Calculated properties

Q: What does HSE06 give for a Mn–F defect pair (Mn_{Ga}–F_{i}) in wurtzite GaN in P63mc (charge +1, spin 1, about Cs symmetry, nucleus: Ga with 4 N at 1.93 to 1.98 Å, 3.23 Å from the atom with the most spin, mean of 2 alike) (remark: may be spin-contaminated)?
A: The e²qQ/h for ⁶⁹Ga is 20.5 MHz, the η_Q is 0.11, the net unpaired spin inside the atomic Voronoi polyhedron is 0.004 electrons, the PAW-sphere s spin population of the atom is 0.004 electrons, the integrated p spin density inside the atomic PAW sphere is 0.003 electrons and the atomic d spin population ρ_d (PAW sphere) is -0.003 electrons.